DFT results

Q: What does r2SCAN+rVV10 give for KMgAlWO6 [P312]?
A: The computed VBM–CBM gap is 3.5 eV.

Q: What does HSE06 give for LiCu2PS4 [Pmn2_1]?
A: The computed VBM–CBM gap is 2.8 eV.

Task: estimate the HSE06 result for Na2PtO2F2 [Pbam].
Answer: computed VBM–CBM gap 3.0 eV

Task: estimate the r2SCAN+rVV10 result for Bi4Ge3Te9 [R-3m].
Answer: computed VBM–CBM gap 0.8 eV

Task: estimate the r2SCAN+rVV10 result for Sr3Ge2As4 [C2/c].
Answer: computed VBM–CBM gap 1.0 eV

Q: What does r2SCAN give for Y2Co2Ga [Immm]?
A: The computed VBM–CBM gap is 0.0 eV.

Q: What does HSE06 give for C2N2S4 [C2]?
A: The computed VBM–CBM gap is 3.6 eV.

Task: estimate the PBE result for Mo2PtB2 [Immm].
Answer: computed VBM–CBM gap 0.0 eV

Task: estimate the HSE06 result for ZnMoN2 [P6_3mc].
Answer: computed VBM–CBM gap 0.8 eV

Task: estimate the HSE06 result for KSbO3 [R-3].
Answer: computed VBM–CBM gap 4.4 eV

Q: What does r2SCAN give for CsCr5Te4Se4 [C2/m]?
A: The computed VBM–CBM gap is 0.0 eV.

Q: What does HSEsol give for Cs2SnAs2 [Ibam]?
A: The computed VBM–CBM gap is 1.6 eV.

Q: What does PBE give for Sc3Pd2Pt4Ga3 [P-3m1] (NSP calculation)?
A: The computed VBM–CBM gap is 0.0 eV.

Q: What does GW (G0W0@r2SCAN) give for coesite (SiO2)?
A: The computed VBM–CBM gap is 9.5 eV.
Measurements on SiO2 (phase not stated) find a band gap of 8.95 eV.

Q: What does r2SCAN+rVV10 give for RbPaSe3 [Pm-3m]?
A: The computed VBM–CBM gap is 1.1 eV.

Q: What does HSE06 give for AgYS2 [R-3m]?
A: The computed VBM–CBM gap is 3.0 eV.